- SiO2 on Si0.75Ge0.25(110) strained to Si, Si dangling bond (backed by three Si, a centre of the Pb family) with B in place of the Si near the interface, 0.8 Å into the Si0.75Ge0.25 from interface 2: HSE06 hybrid DFT (remark: one site in one model; this method missed its lab check) a_iso (11B, atom with the most spin, q = -1) 46.8 MHz